First-principles data

a-SiO<sub>2</sub> on a-InGaZnO<sub>4</sub>, O atom (bonded to 2 In at 1.97 to 2.01 Å and 1 Zn at 1.98 Å; 3.7 Å from the defect's centre; 1.0 Å into the amorphous InGaZnO4 from the interface) at an O vacancy with added H (charge +2; spin moment 1 μB; 1.4 Å into the amorphous InGaZnO4 from the interface) in a stack
functional: PBEsol ΔSCF on HSE06 geometries
remark: atoms' shifts narrowly missed their lab check; one small model of the interface; the mean of any spin-split line; includes a wider rearrangement of the stack; atoms move off their sites; the passivant doesn't stay bonded at the defect
core-level O 1s binding-energy shift (relative to the same atom without the defect): 0.29 eV

amorphous mixed oxide of indium, gallium and zinc in the atomic proportions 5:1:3, O atom (neighbours Ga at 1.82 Å (which has 4 O), Ga at 1.87 Å (3 O), Zn at 2.04 Å (5 O); 3.13 Å from the defect) at an O vacancy (charge 0; the missing O was bonded to 1 Ga and 2 Zn; nearest metals Ga at 1.6 Å, Zn at 1.7 Å, Zn at 1.8 Å, In at 3.0 Å and Ga at 3.4 Å)
functional: LAK ΔSCF on r2SCAN geometries
remark: not checked against measurements; a learned potential made the glass
core-level O 1s binding-energy shift (relative to its element's mean in the defect-free film): 0.07 eV

amorphous mixed oxide of indium, gallium and zinc in the atomic proportions 2:1:1, O atom (neighbours Ga at 1.87 Å (which has 5 O), In at 2.09 Å (4 O), In at 2.19 Å (5 O); 1.52 Å from the defect) at an O vacancy (charge +2; the missing O was bonded to 2 In, 1 Ga and 1 Zn; nearest metals In at 2.1 Å, Zn at 2.4 Å, Ga at 2.4 Å, In at 2.7 Å and In at 3.5 Å)
functional: HSE06 ΔSCF on r2SCAN geometries
remark: not checked against measurements; a learned potential made the glass; the structure isn't a minimum in HSE06; without the cell's charged background, about 0.2 eV higher per unit of positive charge
core-level O 1s binding-energy shift (relative to its element's mean in the defect-free film): 0.66 eV

a-InGaZnO<sub>4</sub>, O atom (of a hydroxyl; neighbours Zn at 1.96 Å (which has 4 O), Zn at 2.14 Å (5 O), Ga at 2.30 Å (6 O); H at 0.983 Å; 0.98 Å from the defect) at interstitial H (charge +1; as a hydroxyl; nearest metals Ga at 2.5 Å, Zn at 2.5 Å, Zn at 2.7 Å, Ga at 2.8 Å and Ga at 3.0 Å)
functional: r2SCAN ΔSCF
remark: a learned potential made the glass; includes a lasting rearrangement of the glass; without the cell's charged background, about 0.2 eV higher per unit of positive charge
core-level O 1s binding-energy shift (relative to its element's mean in the defect-free film): 0.76 eV

a-Ga<sub>2</sub>O<sub>3</sub>, O atom (neighbours Ga at 1.83 Å (which has 4 O), Ga at 1.93 Å (4 O), Ga at 2.02 Å (5 O); 2.38 Å from the defect) at an O vacancy (charge 0; the missing O was bonded to 4 Ga; nearest metals Ga at 1.4 Å, Ga at 2.0 Å, Ga at 2.1 Å, Ga at 2.2 Å and Ga at 3.4 Å)
functional: r2SCAN ΔSCF
remark: not checked against measurements; a learned potential made the glass
core-level O 1s binding-energy shift (relative to its element's mean in the defect-free film): 0.11 eV

amorphous In-Ga-Zn oxide (In:Ga:Zn = 1:2:1), O atom (of a hydroxyl; neighbours Zn at 2.02 Å (which has 5 O), Zn at 2.19 Å (4 O), In at 2.21 Å (5 O); H at 0.978 Å; 0.98 Å from the defect) at interstitial H (charge +1; as a hydroxyl; nearest metals Zn at 2.3 Å, Ga at 2.5 Å, In at 2.7 Å, Zn at 2.8 Å and Ga at 3.0 Å)
functional: HSE06 ΔSCF on r2SCAN geometries
remark: a learned potential made the glass; includes a lasting rearrangement of the glass; without the cell's charged background, about 0.2 eV higher per unit of positive charge
core-level O 1s binding-energy shift (relative to its element's mean in the defect-free film): 1.09 eV

amorphous Al2O3 between Mo(110) electrodes with 6.2 more O per nm², O atom (bonded to 3 Al at 1.73 to 1.95 Å; 3.4 Å into the amorphous Al2O3 from the electrode's outer plane) in a stack
functional: r2SCAN ΔSCF
remark: atoms' shifts narrowly missed their lab check; one small model of the interface; the stack has a lower, rebuilt form; the shift's zero is unsure by a few tenths of an eV
core-level O 1s binding-energy shift (relative to the mean line 3 to 5.5 Å from the metal in the amorphous Al2O3): -0.46 eV

a-In-Zn-O (cation ratio In:Zn = 1:2), O atom (neighbours Zn at 1.92 Å (which has 3 O), Zn at 2.00 Å (5 O), In at 2.08 Å (4 O); 3.13 Å from the defect) at interstitial H (charge -1; as H on metal; nearest metals Zn at 1.6 Å, In at 2.3 Å, In at 2.5 Å, Zn at 2.8 Å and In at 3.1 Å)
functional: LAK ΔSCF on r2SCAN geometries
remark: not checked against measurements; a learned potential made the glass; the structure isn't a minimum in HSE06; usually not the lowest form at this charge; includes a lasting rearrangement of the glass; without the cell's charged background, about 0.2 eV higher per unit of positive charge
core-level O 1s binding-energy shift (relative to its element's mean in the defect-free film): 0.33 eV